Calculated properties

compound  space group  theory  result  experiment
Be4Si2O7(OH)2  Cmc21  LDA  formation energy -2.8 eV atom⁻¹  -
Heusler Ni2HfAl  Fm-3m  MS2  a-axis length 6.016 Å  a = 6.081 Å (Cu2MnAl type)